Calculated properties

r2SCAN+rVV10 on r2SCAN geometries predicts that (111) cleavage with In replacing Cu atoms at the fracture plane in Cu in No. 225 (1 In per 2 primitive in-plane unit cells (planar density 9.04 × 10¹⁴ cm⁻²), electrically neutral cell, fracture plane between layers initially 2.06 Å apart) (remark: not checked against measurements) has a relaxed work of separation (both faces together) of 1.935 J/m².